DFT results

compound & space group & case & method & remark & result \\
\hline
Pb₃Sn₂S₅ & C2/m & neutral Pb_S center (site 1 of 3), 30-site supercell, all Δμ = 0 relative to the elemental phases & PET-OMAD-S (machine-learned potential) & - & formation energy 2.37 eV \\
1T-TiSe2 & P-3m1 & sheet, 1 layer & LDA & - & cleavage energy 0.33 J/m2 \\
ordered Hf₀.₅Ti₁.₅N & Amm2 & (010) surface, t_film = 13.9 Å & PBEsol & - & surface energy 2.41 J/m2 \\
TiNbAlC & P-3m1 & neutral C vacancy (next to 6 Ti), 32-atom cell, from the pure elements & revPBE & doubtful: it includes the strain energy of another functional's geometry & formation energy 2.93 eV \\
MnPtSb & F4̄3m & (110) surface, t_film = 6.6 Å & r²SCAN+rVV10 & - & work function 4.70 eV \\
Au₂InSn & Pmn2₁ & (100) surface, t_film = 8.1 Å & r2SCAN & - & work function 4.29 eV \\
NbSeSBr₂ & P1̄ & - & PET-OMat-S+D3(BJ) (machine-learned potential) & - & bulk modulus 27 GPa \\
LiHgP & R3m & neutral P vacancy, under +3% of biaxial strain in the (111) plane, 24-atom cell, from the pure elements & PBE & doubtful & formation energy 0.98 eV \\
TiAlO₃ & R3c & - & PBEsol & - & volume 9.5 Å³/atom \\
trigonal lithium metaniobate & - & neutral V_Nb center, 40-atom supercell & PBE & - & net spin moment of the cell 5 μB; largest spin moment on one atom 0.827 μB \\
CuSn₄ & Ccce & (110) surface, t_film = 11.1 Å & MS2 & - & density of states within about 0.2 eV of the Fermi level 0.461 states/eV per atom \\
Ni3In2Bi2 & C2/m & (001) surface, 10.4 Å film & PBE & - & mean distance to the nearest neighbour 2.601 Å; distance between the film's outermost nuclei 8.923 Å; shortest distance between two atoms 2.485 Å \\
NaBiO₂ & I4₁/amd & - & MACE-MPA-0 (machine-learned potential) & - & formation energy -1.48 eV/atom \\
ordered Ga₀.₆Al₀.₄Sb & R3m & (112̄0) surface, t_film = 8.8 Å & r2SCAN & doubtful: it includes the strain energy of another functional's geometry & surface energy 0.58 J/m2 \\
ordered Sn₀.₁₂₅Si₀.₃₇₅Ge₀.₅ & Cm & - & PBE & - & lattice constant a 15.10 Å; lattice constant b 4.051 Å; lattice constant c 7.027 Å \\
CsKSnCl₆ & F4̄3m & - & r2SCAN & doubtful & hole mass (harmonic mean over directions) 1.554 m_e \\
GaAl₂P₃ & P3m1 & (112̄0) surface, t_film = 7.7 Å & PET-OMAD-S+D3(BJ) (machine-learned potential) & - & surface energy 1.26 J/m2 \\
MgCdHgTe3 & Imm2 & - & PET-OMAD-S (machine-learned potential) & - & bulk modulus 37 GPa \\
CoNiSi₂ & P2₁ & (100) surface, t_film = 8.8 Å & LDA & doubtful: it includes the strain energy of another functional's geometry & surface energy 2.42 J/m2 \\
ordered Sn₀.₅Ge₀.₅S₀.₅Se₀.₅ & R3m & - & HSE06@PBE & - & computed band gap 0.46 eV \\
ZrTi₂N₃ & C2/m & (100) surface, t_film = 19.6 Å & r2SCAN & - & computed band gap 0.00 eV \\
ZrSnSe₂S₂ & - & two-dimensional structure & PET-MAD-S 1.6 (machine-learned potential) & - & formation energy -1.01 eV/atom \\
ordered Hf₀.₂₅Ti₀.₇₅N & P4/mmm & neutral V_N center (next to 1 Hf and 5 Ti), 32-atom supercell & PBEsol & - & density of states within about 0.4 eV of the Fermi level 0.409 states/eV per atom \\
ordered InP₀.₄As₀.₂Sb₀.₄ & Cm & neutral Sb_In center (next to 3 P and 1 Sb), 30-site supercell, all Δμ = 0 relative to the elemental phases & LDA & doubtful: it includes the strain energy of another functional's geometry & formation energy 1.51 eV \\
Zr2CN & P4/mmm & (110) surface, 13.8 Å film & PW91 & - & density of states within about 0.2 eV of the Fermi level 0.259 states/eV per atom \\
In2PSb & P3m1 & neutral P-on-In antisite (next to 1 P and 3 Sb), 36-atom cell & PBE & - & computed gap between filled and empty levels 0.000 eV \\
titanium orthosilicate (TiSiO₄) & C2 & - & PBEsol & - & volume 20.6 Å³/atom \\
Li4AgCl3Br2 & Immm & - & r2SCAN & doubtful: it includes the strain energy of another functional's geometry & formation energy -1.67 eV/atom \\
SnSi3 & Cmcm & neutral Si-on-Sn antisite, 32-atom cell & HSE06@PBE & - & computed widest gap near the Fermi level 0.810 eV; computed gap between filled and empty levels 0.810 eV \\
α-nickel sulphide & - & - & WC & - & density of states within about 0.4 eV of the Fermi level 0.722 states/eV per atom \\
LaGa2 & P6/mmm & (10-11) surface, 5.7 Å film & LDA & - & work function 2.87 eV \\
LaSn4 & Cmcm & - & r2SCAN & - & density of states within about 0.4 eV of the Fermi level 0.492 states/eV per atom \\